Calculated properties

* SiO2 (amorphous, surface OH: 4.1 nm⁻²), band of the Si-O stretch of OH bonded to Si (mixed with the motion of the slab's own bonds; the lower in wavenumber of 2 such; 4 modes per cell) at the reacting site before the step O-H* + SiMe3(NMe2) → O-SiMe2(NMe2)* + CH4, computational cell 1.5 nm² in area: r2SCAN+rVV10 (remark: not checked against measurements; one small patch, and a learned potential made the glass) out-of-plane IR intensity per cell 270 km/mol